Formula; Symmetry; System; Method; Remark; Result; experiment
AgSbSe; C2/m; -; PET-OMat-S (machine-learned potential); without LO-TO splitting; maximum zone-center phonon frequency (no LO-TO splitting) 178 cm^-1; -
TaCuGeSi; P4/nmm; -; MS-B86bl; -; density of states within about 0.2 eV of the Fermi energy 0.221 states/eV per atom; -
LaSnN2I; P21/m; at 2 GPa; HSE06; -; calculated minimum direct energy gap 2.515 eV; -
rhombohedral Bi; R-3m; -; PBEsol; -; density of states within about 0.2 eV of the Fermi energy 0.113 states/eV per atom; -
PbHg3S2Te2; Amm2; -; r²SCAN; -; calculated minimum direct energy gap 0.805 eV; -
TaWRe2P4; Fmm2; -; r²SCAN; -; formation energy from the elements -0.43 eV/atom; -
TlHSe; I4mm; -; HSE06; -; calculated minimum direct energy gap 2.181 eV; -
NaAgF2; P6_3/mmc; -; LDA (VWN); -; CBM effective mass 0.52 m_0; -
zinc blende strontium oxide; -; -; AFQMC; -; bulk modulus B 64 GPa; SrO (NaCl type, Fm-3m): bulk modulus 91 GPa (mean cation polyhedral modulus, equals crystal's by symmetry)
RbCsAg3AuAs2; Cm; -; r²SCAN; -; hole effective mass mh* harmonically averaged over directions 0.367 m_0; -
Cd3Zn2Se3STe; Cm; ε = +2% along [010], all other strain components zero; HSE06; -; calculated band gap Eg 1.35 eV; -
Cd4In6O12Te; I-43m; -; r²SCAN; -; "ρ_calc 5.231 g/cm^3; mean distance to the closest neighbouring atom 2.106 Å; lattice parameter along the a axis 9.746 Å; mean interatomic distance between cadmium and its 3 nearest neighbouring atoms 2.192 Å"; -